DFT results

Formula, System, Theory, Remark, Result
dissociation of adsorbed SiFI into adsorbed SiF and I on the Ni/Si-terminated NiSi(111) surface, -, harmonic transition-state theory on optB88-vdW//rev-vdW-DF2, the same calculation in rev-vdW-DF2 missed its lab check on barriers; the saddle has no imaginary mode on a rigid slab; the surface itself rearranges; the saddle is mainly another motion than the bond's breaking, log10 of the backward rate constant in site⁻¹ s⁻¹ at 300 °C and unit coverages 4.7
reaction Mo(C6H6)2* → Mo(cyclo[CCHCHCHCHCH])(C6H6)* + H* on Mo(110) precovered with 11.4 O per nm², cell cross-section 1.75 nm^2, harmonic transition-state theory on r2SCAN+rVV10//rev-vdW-DF2, "the same calculation in rev-vdW-DF2 missed its lab check on clean surfaces' barriers; the layer rearranges into a higher form than its reference, and a lower one may exist; the layer has a lower arrangement that the search missed; the barrier may be too high, as the path starts above the reactants' lowest state", log10 of the backward rate constant in site⁻¹ s⁻¹ at 300 °C and unit coverages -10.5
SiH3CH3* → CH3* + SiH3* on Ru(0001), -, harmonic transition-state theory on rev-vdW-DF2, "this method missed its lab check on barriers; it probably has a faster way to split; only an estimate, as no saddle converged; a reactant or product has no intact minimum", log10 of the backward rate constant in site⁻¹ s⁻¹ at 300 °C and unit coverages 5.1
the reaction Al(CH3CH(CH2)CH3)(Cp)* → Al(CH3CH(CH2)CH3)* + (Cp)* on Al/Co-terminated CoAl(110), -, harmonic transition-state theory on rev-vdW-DF2, this method missed its lab check on barriers, log10 of the backward rate constant in site⁻¹ s⁻¹ at 300 °C and unit coverages 10.1
dissociation of adsorbed SiFI into adsorbed SiF and an adsorbed I atom on Ni-terminated δ-Ni2Si(100) (axes b < a < c), -, harmonic transition-state theory on rev-vdW-DF2, this method missed its lab check on barriers; the saddle is mainly another motion than the bond's breaking, log10 of the backward rate constant in site⁻¹ s⁻¹ at 300 °C and unit coverages 8.2
surface step Nb(CH3)(ads) → Nb(ads) + CH3(ads) on NbSi2(10-12) with Si termination, -, harmonic transition-state theory on RPBE//rev-vdW-DF2, the surface itself rearranges; the saddle has no imaginary mode on a rigid slab; an earlier saddle may be higher; the saddle is mainly another motion than the bond's breaking, log10 of the backward rate constant in site⁻¹ s⁻¹ at 300 °C and unit coverages 8.9
the reaction PtCl2(CO)2* + SiI3* → PtCl(CO)2* + SiClI3* on Si-terminated PtSi(011) (axes b < a < c), -, harmonic transition-state theory on r2SCAN+rVV10//rev-vdW-DF2, "the same calculation in rev-vdW-DF2 missed its lab check on barriers; a bond is so stretched that an adsorbate may be little more than its pieces; a pose with a barely broken bond is lower; the path may rise further; only an estimate, as no saddle converged", log10 of the backward rate constant in site⁻¹ s⁻¹ at 300 °C and unit coverages 13.1
reaction Ti(N(CH3)2)3(Cp)* → Ti(N(CH3)2)3* + (Cp)* on Al-terminated γ-TiAl(110), -, harmonic transition-state theory on RPBE//rev-vdW-DF2, "no saddle, and the path may rise further", "log10 of the backward rate constant in site⁻¹ s⁻¹ at 300 °C and unit coverages -2.9; log10 γ at 300 °C, γ = reaction probability per gas-surface collision -21.1"